Simulation summary

Task: estimate the PBEsol + Boltzmann transport result for AlAu2Sc [Fm-3m] (remark: the same calculation in r2SCAN missed its lab check; the phonons aren't converged; the lattice has imaginary phonons at 295 K in one or more functionals; the mean free path is too short for Boltzmann transport to be reliable).
Answer: carrier mean free path of the electrons at 295 K, as the ρλ product over the electron-phonon resistivity 2.59 nm and electronic mean free path at 295 K, weighted by contribution to the current 2.98 nm

Q: What does RPBE + Boltzmann transport give for HfRh3 [Pm-3m] (remark: the same calculation in r2SCAN missed its lab check)?
A: The carrier mean free path of the electrons at 295 K, as the ρλ product over the electron-phonon resistivity is 5.56 nm and the electronic mean free path at 295 K, weighted by contribution to the current is 6.89 nm.

Task: estimate the r2SCAN + Boltzmann transport result for hexagonal close-packed zinc metal.
Answer: EMFP at 295 K, ∥ a (ρλ product / phonon-limited resistivity) 15.8 nm, electron mean free path in the c direction at 295 K, as the ρλ product over the electron-phonon resistivity 9.49 nm, a-axis electron mean free path at 295 K (current-weighted average) 16.1 nm and λe along c (current-weighted, T = 295 K) 11.3 nm

Q: What does PBEsol + Boltzmann transport give for B11 CuTi (remark: the same calculation in r2SCAN missed its lab check)?
A: The EMFP at 295 K, ∥ a (ρλ product / phonon-limited resistivity) is 6.33 nm, the electron mean free path in the c direction at 295 K, as the ρλ product over the electron-phonon resistivity is 7.03 nm, the a-axis electron mean free path at 295 K (current-weighted average) is 6.65 nm and the λe along c (current-weighted, T = 295 K) is 7.12 nm.